compound & space group & case & method & calculated band gap E$_g$ [eV] \\
\hline
NbWS$_4$ & P$\bar{6}$m2 & - & LDA (VWN) & 0.00 \\
HfSnCl$_8$ & P$\bar{1}$ & 2 + 2 superlattice & HSE06@PBE & 3.92 \\
InS & - & 2D sheet & HSE06 hybrid DFT & 2.79 \\
Zn$_3$S$_2$Se & R3 & - & GLLB-SC & 3.16 \\